| compound | space group | functional | result | lab value |
|---|---|---|---|---|
| titanium tantalum carbide (TiTaC2) | No. 166 | r²SCAN | density ρ 9.86 g/cm3; energy above the convex hull of competing phases 10 meV per atom; cohesive energy per atom 7.86 eV/atom; density of states at the Fermi level 0.28 per eV per atom | - |
| VO | P63/mmc | r²SCAN | density ρ 5.74 g/cm3; energy above the convex hull of competing phases 46 meV per atom; cohesive energy per atom 5.97 eV/atom | VO (Fm-3m): cohesive energy 1195 kJ/mol (heats of formation); VO (rock-salt, Fm-3m): density 5.758 g/cm³ (287 K) |
| intermetallic Sc2Fe3Al | No. 166 | revTPSS | density ρ 5.47 g/cm3; density of states at the Fermi level 0.84 per eV per atom | - |
| Sc9CO8 | No. 139 | GGA-PBEsol | density ρ 4.60 g/cm3; energy above the convex hull of competing phases 10 meV per atom; density of states at the Fermi level 0.32 per eV per atom | - |
| oxygen difluoride | No. 44 | r2SCAN+rVV10 | density ρ 2.15 g/cm3; energy above the convex hull of competing phases 88 meV per atom; cohesive energy per atom 1.56 eV/atom | - |
| BaMo2O4 | Pnma | r2SCAN+U | density ρ 6.89 g/cm3; energy above the convex hull of competing phases 81 meV per atom | - |
| intermetallic Zr2TaNb6Pb | No. 129 | r²SCAN | density ρ 9.41 g/cm3; energy above the convex hull of competing phases 72 meV per atom; cohesive energy per atom 6.08 eV/atom; density of states at the Fermi level 1.12 per eV per atom | - |
| ZnAlAsTe | No. 160 | r2SCAN+rVV10 | density ρ 4.85 g/cm3; energy above the convex hull of competing phases 48 meV per atom; cohesive energy per atom 3.27 eV/atom | - |
| CaNiCo2O6 | Pnma | r²SCAN | density ρ 5.40 g/cm3; energy above the convex hull of competing phases 54 meV per atom; cohesive energy per atom 4.97 eV/atom | - |
| cobalt digermanide | No. 225 | r²SCAN | density ρ 7.72 g/cm3; energy above the convex hull of competing phases 62 meV per atom; cohesive energy per atom 4.17 eV/atom; density of states at the Fermi level 0.42 per eV per atom | CoGe2 (face-centered orthorhombic): density 7.5 g/cm³ |
| strontium zinc phosphide (SrZn2P2) | No. 164 | r²SCAN | density ρ 4.55 g/cm3; energy above the convex hull of competing phases -98 meV per atom; cohesive energy per atom 3.14 eV/atom | - |
| Pr3HfAs2F7 | No. 147 | r²SCAN | density ρ 7.06 g/cm3; energy above the convex hull of competing phases 21 meV per atom | - |
| PdPo7O16 | No. 5 | r²SCAN | density ρ 9.03 g/cm3; energy above the convex hull of competing phases 25 meV per atom; cohesive energy per atom 3.68 eV/atom | - |
| praseodymium copper oxide (Pr4Cu4O11) | No. 10 | r2SCAN+U | density ρ 7.31 g/cm3 | - |
| CsGa2SbTe2 | No. 115 | r2SCAN+rVV10 | density ρ 5.35 g/cm3; energy above the convex hull of competing phases 51 meV per atom; cohesive energy per atom 3.06 eV/atom | - |
| silver gold oxide (AgAu3O6) | No. 1 | r²SCAN | density ρ 10.07 g/cm3; energy above the convex hull of competing phases 43 meV per atom; cohesive energy per atom 3.15 eV/atom | - |
| CaBi2 | Cmcm | r2SCAN+rVV10 | density ρ 8.29 g/cm3; energy above the convex hull of competing phases -14 meV per atom; cohesive energy per atom 3.07 eV/atom; density of states at the Fermi level 0.29 per eV per atom | - |
| strontium beryllium zirconium oxide (SrBe4ZrO7) | No. 186 | r²SCAN | density ρ 4.44 g/cm3; energy above the convex hull of competing phases 15 meV per atom; cohesive energy per atom 6.47 eV/atom | - |
| potassium calcium niobium oxide (KCa3Nb4O12) | No. 204 | r²SCAN | density ρ 4.84 g/cm3; energy above the convex hull of competing phases 22 meV per atom; cohesive energy per atom 6.36 eV/atom; density of states at the Fermi level 0.23 per eV per atom | - |
| elemental gallium | No. 58 | GGA-PBEsol | density ρ 6.10 g/cm3; energy above the convex hull of competing phases 58 meV per atom; density of states at the Fermi level 0.34 per eV per atom | Ga (Cmce): density 5950 kg/m³, or 5.95 g/cm³ (293 K) |
| yttrium monocarbide | No. 12 | r2SCAN+rVV10 | density ρ 4.68 g/cm3; energy above the convex hull of competing phases 107 meV per atom; cohesive energy per atom 6.40 eV/atom; density of states at the Fermi level 0.48 per eV per atom | - |
| FeTi4Ge2TaO16 | No. 12 | r2SCAN+U | density ρ 5.55 g/cm3; energy above the convex hull of competing phases 20 meV per atom | - |
| rubidium oxide (Rb4O) | No. 65 | optB86b-vdW | density ρ 2.33 g/cm3; energy above the convex hull of competing phases 18 meV per atom; density of states at the Fermi level 0.47 per eV per atom | - |
| BeCN2 | No. 36 | r²SCAN | density ρ 2.70 g/cm3; energy above the convex hull of competing phases -82 meV per atom; cohesive energy per atom 5.84 eV/atom | - |
| CaIn2As2Se2S2 | No. 166 | r2SCAN+rVV10 | density ρ 4.54 g/cm3; energy above the convex hull of competing phases 67 meV per atom; cohesive energy per atom 3.68 eV/atom; density of states at the Fermi level 0.07 per eV per atom | - |
| SrSnN2 | R-3m | r2SCAN+rVV10 | density ρ 6.79 g/cm3; energy above the convex hull of competing phases 56 meV per atom | - |
| PbPt2Al4O11 | P63mc | r²SCAN | density ρ 7.87 g/cm3; cohesive energy per atom 5.46 eV/atom | - |
| intermetallic PaUTi | No. 187 | r²SCAN | density ρ 14.34 g/cm3; energy above the convex hull of competing phases 31 meV per atom; cohesive energy per atom 5.53 eV/atom; density of states at the Fermi level 0.67 per eV per atom | - |
| strontium tantalum oxide (Sr2TaO4) | No. 139 | r²SCAN | density ρ 6.85 g/cm3; energy above the convex hull of competing phases 88 meV per atom; cohesive energy per atom 6.34 eV/atom; density of states at the Fermi level 0.26 per eV per atom | - |
| V3(O2)F13 | P-1 | r2SCAN+U+rVV10 | density ρ 2.97 g/cm3; energy above the convex hull of competing phases 74 meV per atom | - |
| Rb2PtSe2 | Immm | r2SCAN+rVV10 | density ρ 6.05 g/cm3; energy above the convex hull of competing phases -93 meV per atom; cohesive energy per atom 3.68 eV/atom | - |
| lanthanum yttrium chromium oxide (La3YCr4O16) | No. 1 | r2SCAN+U | density ρ 4.62 g/cm3; energy above the convex hull of competing phases 15 meV per atom | - |